DFT results

According to r2SCAN, monoclinic Fe₂CoAs₂P₄ in P2₁/c has a volume per atom of 13 Å3/atom. At the r2SCAN+rVV10 level, rhombohedral MgCd₃Ge₂Te₃Se₃ in R3m shows a volume per atom of 29 Å3/atom. At the r2SCAN+rVV10 level, triclinic Cs₂TlInSb₂ in P-1 shows a volume per atom of 39 Å3/atom. At the r2SCAN+rVV10 level, orthorhombic Zn₃GaSbTe₃ in Pmm2 shows a volume per atom of 28 Å3/atom. At the r2SCAN+rVV10 level, orthorhombic LiMgPdAgSb₂ in Pmm2 shows a volume per atom of 21 Å3/atom. At the r2SCAN+D4 level, tetragonal LiAgSe in P4/nmm shows a volume per atom of 19 Å3/atom. At the r2SCAN level, AgScV2Te4 in Pmna shows a volume per atom of 25 Å3/atom. According to r2SCAN, AgUS3 in R-3 has a volume per atom of 24 Å3/atom.